DFT results

When adsorbed H atom on N-precovered Ir(111), N precoverage 5.8 × 10¹⁴ cm⁻² (A = 1.03 nm²) is calculated with rev-vdW-DF2, the adsorbate net charge from Bader charge analysis is -0.05 e, the work-function difference between the surface with and without the adsorbate is -0.01 eV and the highest harmonic wavenumber of the adsorbate is 2114 cm⁻¹.